Computed values

With SOGGA, we obtain for BaCaZn2Ge2 (No. 44) a formation energy from the elements of -0.48 eV/atom.
With vdW-DF2, we obtain for Ba2VO4 (No. 139) (under biaxial strain of +2% in the (100) plane) a calculated band gap of 0.00 eV.
With DFT (PBEsol), we obtain for CaCd4Se4Te (No. 8) (remark: doubtful: the cell and its end members may not have kept one structure) a ΔE_mix vs. I4/m Ca5Se4Te and I4/m Cd5Se4Te of 7.446 meV per atom.
With hybrid DFT (HSE06), we obtain for CdSn3Se4 (No. 123) an atomic volume of 26.2 Å³ per atom.